DFT results

r²SCAN+rVV10 predicts that the (011) surface of Cu2GeTeSe2 (Imm2) has a γ$_{surf}$ of 0.52 J m⁻².

r2SCAN meta-GGA gives the (001) face of AuAgSe$_4$ (P2$_1$/m, monoclinic) a γ$_{surf}$ of 0.26 J m⁻².

r2SCAN meta-GGA predicts that the (511) surface of La3Ni2O7 (Cmcm) has a γ$_{surf}$ of 1.18 J m⁻².

r2SCAN meta-GGA predicts that the (112) face of iron distannide (I4/mcm, tetragonal) has a γ$_{surf}$ of 0.82 J m⁻².

r2SCAN meta-GGA predicts that the (201) face of CdMg$_{15}$Te$_8$S$_8$ (C2, monoclinic) has a γ$_{surf}$ of 0.48 J m⁻².

r2SCAN meta-GGA gives the (113) face of GaZnAg$_6$ (P4/mmm, tetragonal) a γ$_{surf}$ of 0.91 J m⁻².

r2SCAN meta-GGA predicts that the (100) surface of Sr3Mg2In9 (Immm) has a γ$_{surf}$ of 0.66 J m⁻².

r2SCAN meta-GGA gives the (101) face of stannite InZn$_2$CuS$_4$ (I$\bar{4}$2m, tetragonal) a γ$_{surf}$ of 0.60 J m⁻².

r2SCAN meta-GGA predicts that the (11$\bar{3}$) face of Ag$_7$La$_8$LiO$_{16}$ (P$\bar{1}$, triclinic) has a γ$_{surf}$ of 0.57 J m⁻².

r2SCAN meta-GGA gives the (11$\bar{1}$) face of Al$_2$Ca$_6$O (C2/m, monoclinic) a γ$_{surf}$ of 0.72 J m⁻².

r2SCAN meta-GGA gives the (11$\bar{1}$) face of beta-lead orthovanadate a γ$_{surf}$ of 0.37 J m⁻².

r2SCAN meta-GGA gives the (11-22) surface of Mn10Sn3Ge3 (P-62m) a γ$_{surf}$ of 0.84 J m⁻².

r²SCAN+U gives the (0001) surface of GdCrTeO6 (P-31c) a γ$_{surf}$ of 1.50 J m⁻².

r2SCAN meta-GGA predicts that the (11$\bar{1}$) face of Y$_2$O$_5$Te (P2$_1$/c, monoclinic) has a γ$_{surf}$ of 0.75 J m⁻².

r2SCAN meta-GGA gives the (113) face of Pt$_4$Si (P4/nmm, tetragonal) a γ$_{surf}$ of 1.65 J m⁻².

r2SCAN meta-GGA gives the (111) face of Be$_{15}$Ni$_8$Hf$_6$ (Fm$\bar{3}$m, cubic) (no spin) a γ$_{surf}$ of 2.44 J m⁻².

r2SCAN meta-GGA predicts that the (114) surface of Pd12SnBi3 (P4/mmm) has a γ$_{surf}$ of 0.92 J m⁻².

r2SCAN meta-GGA predicts that the (210) face of Al$_3$Ho (Pm$\bar{3}$m, cubic) has a γ$_{surf}$ of 1.28 J m⁻².

RPBE gives the (012) surface of La2Pd4Zn5 (Fmmm) (remark: perhaps lowered by a distortion) a γ$_{surf}$ of 0.84 J m⁻².

r2SCAN meta-GGA predicts that the (100) surface of Ca3In2Ge3O12 (Ia-3d) has a γ$_{surf}$ of 1.57 J m⁻².

r2SCAN meta-GGA predicts that the (101) surface of Sr24Hf6O35Te (P1) has a γ$_{surf}$ of 0.82 J m⁻².

r2SCAN meta-GGA predicts that the (100) face of InCu$_2$Hf$_2$ (P4$_2$/mnm, tetragonal) has a γ$_{surf}$ of 2.09 J m⁻².

r2SCAN meta-GGA gives the (010) surface of La27CrIr17 (P1) a γ$_{surf}$ of 0.82 J m⁻².

r²SCAN+rVV10 gives the (10$\bar{1}$1) face of carbon dioxide (R$\bar{3}$c, rhombohedral) a γ$_{surf}$ of 0.13 J m⁻².

r2SCAN meta-GGA predicts that the (310) surface of CuCr2S4 (Fd-3m) has a γ$_{surf}$ of 0.90 J m⁻².

r2SCAN meta-GGA gives the (10-12) surface of Nb2Mn3Ir (P63/mmc) a γ$_{surf}$ of 2.47 J m⁻².

r2SCAN meta-GGA predicts that the (041) face of GaRh$_5$Ti$_2$ (Pbam, orthorhombic) has a γ$_{surf}$ of 2.27 J m⁻².

r²SCAN+rVV10 gives the (001) face of Bi$_3$Te$_2$Se$_2$ (C2/m, monoclinic) a γ$_{surf}$ of 0.29 J m⁻².

r2SCAN meta-GGA predicts that the (21$\bar{3}$1) face of Ti$_5$Si$_3$B (P6$_3$/mcm, hexagonal) has a γ$_{surf}$ of 2.42 J m⁻².

r2SCAN meta-GGA predicts that the (10-14) surface of Pt9Ag17Ge (R3m) has a γ$_{surf}$ of 1.27 J m⁻².

r2SCAN meta-GGA predicts that the (102) face of Pd$_3$IrLa$_2$Ge$_4$ (P$\bar{4}$m2, tetragonal) has a γ$_{surf}$ of 1.06 J m⁻².

r2SCAN meta-GGA gives the (310) face of nickel beryllide (Pm$\bar{3}$m, cubic) (no spin) a γ$_{surf}$ of 2.78 J m⁻².